Computed values

Calculations on Zn2SeTe (space group P-4m2) with PET-MAD-S 1.6 (machine-learned potential) yield a mean lattice thermal conductivity at 300 K of 15.62 W/(m K), a lattice thermal conductivity across the c axis at 300 K of 15.86 W/(m K), a lattice thermal conductivity along the c axis at 300 K of 15.15 W/(m K) and a mean lattice thermal conductivity at 300 K with a single isotope of each element of 16.33 W/(m K).